{"formula": "monoclinic InSbTe2S", "sg": "Cm", "xc": "r²SCAN+D3(BJ)", "remark": "doubtful: the gap is so narrow that the bands may be inverted", "hole mass (harmonic mean over directions) [m_e]": 0.546}
{"formula": "NaCl-type ThGe", "case": "Si-on-Ge substitution, 1-in-16 replacement", "xc": "DFT-r2SCAN", "lattice constant a [Å]": 6.088, "mean distance from the doped site to its 6 nearest neighbours [Å]": 3.034, "change in volume per atom [%]": -0.107}
{"formula": "trigonal Ta2Ba3NaO9", "sg": "P-3m1", "case": "neutral Na-on-Ba antisite defect (site 1 of 2), simulation box of 30 atoms", "xc": "DFT-HSE06", "density of states within about 0.4 eV of the Fermi level [states/eV per atom]": 0.523}
{"formula": "InAl4P4As", "sg": "R3m", "case": "(11-20) surface, 7.9 Å film", "xc": "PBEsol+D3(BJ)", "ionization energy [eV]": 5.5}
{"formula": "rhombohedral RuLaBa2O6", "sg": "R-3", "case": "W-on-Ba substitution, 1-in-8 replacement", "xc": "DFT-PBEsol", "remark": "not the ground state", "calculated gap between filled and empty levels [eV]": 0.000}
{"formula": "rhombohedral YLaGeSe", "sg": "R3m", "xc": "DFT-HSE06", "density of states within about 0.2 eV of the Fermi level [states/eV per atom]": 0.129}
{"formula": "wurtzite-stannite MnCu2GeS4", "case": "neutral H interstitial, 32-atom cell, μi = μi(pure element)", "xc": "DFT-PBEsol", "formation energy [eV]": 0.5}
{"formula": "tetragonal CuAuTiHf", "sg": "P4mm", "case": "(110) slab, 6.9 Å slab", "xc": "DFT-r2SCAN", "surface energy [J/m²]": 1.8}
{"formula": "orthorhombic Al2Ga2ZnMgO8", "sg": "Imm2", "case": "neutral Ga-on-Al antisite defect, simulation box of 28 atoms", "xc": "PBE0", "calculated widest gap near the Fermi level [eV]": 6.035, "calculated gap between filled and empty levels [eV]": 6.035}
{"formula": "orthorhombic Ni2YLaGe4", "sg": "Amm2", "case": "(110) slab, 7.4 Å slab", "xc": "MS-B86bl", "remark": "doubtful: it includes the strain energy of another functional's geometry", "surface energy [J/m²]": 1.2}
{"formula": "Zr2HfC3", "case": "film with its surfaces parallel to the (10-10) planes, film thickness ~11 Å, {211}-oriented with respect to the parent cubic axes, Ge in place of the outermost C", "xc": "DFT-HSE06", "work function [eV]": 4.8}
{"formula": "cubic La3Sb", "sg": "Pm-3m", "xc": "DFT-r2SCAN", "density of states within about 0.4 eV of the Fermi level [states/eV per atom]": 1.128}
{"formula": "monoclinic Al4Te3S3", "sg": "Cm", "xc": "DFT-r2SCAN", "electron effective mass [electron masses]": 0.48}
{"formula": "monoclinic Li2MgSiSe2S2", "sg": "C2", "xc": "DFT-HSE06", "electron effective mass [electron masses]": 0.30}
{"formula": "Ca4ZnCdN4", "sg": "Cmmm", "xc": "DFT-PBEsol", "electron effective mass [electron masses]": 1.03}
{"formula": "monoclinic GaInS2Se", "sg": "Cm", "case": "(010) slab, 3.8 Å slab", "xc": "DFT-r2SCAN", "electron affinity [eV]": 3.7}
{"formula": "FeNiSe4", "sg": "C2/m", "case": "sheet, 2 layers", "xc": "r²SCAN+rVV10", "work function [eV]": 5.3}
{"formula": "triclinic Rh8AgW3", "sg": "P-1", "case": "intermediate defect pair", "xc": "DFT-r2SCAN", "shortest distance between the two Ag atoms [Å]": 3.755}
{"formula": "monoclinic PtHf3S8", "sg": "P2/m", "case": "2D form, 2L", "xc": "HSE06+D3(BJ)", "electron affinity [eV]": 4.9}
{"formula": "rhombohedral Mn3CrTe8", "sg": "R-3m", "xc": "HSE03", "largest spin moment on one atom [μB]": 4.008}
{"formula": "monoclinic GaPt2Zr2", "sg": "C2/c", "case": "(010) slab, 8.4 Å slab", "xc": "r²SCAN+SOC", "calculated band gap [eV]": 0.0}
{"formula": "monoclinic TaSnTiS6", "sg": "Cm", "case": "neutral S vacancy (next to 2 Sn and 1 Ti), 27-atom cell, μi = μi(pure element)", "xc": "DFT-r2SCAN", "remark": "doubtful: it includes the strain energy of another functional's geometry", "formation energy [eV]": 1.4}
{"formula": "Co2CuSn4", "sg": "R-3m", "xc": "DFT-PBEsol", "volume [Å³ per atom]": 18}
{"formula": "trigonal InAu3Sc2", "sg": "P-3m1", "case": "neutral Sc-on-In antisite defect, simulation box of 36 atoms", "xc": "DFT-PBEsol", "density of states within about 0.4 eV of the Fermi level [states/eV per atom]": 0.540}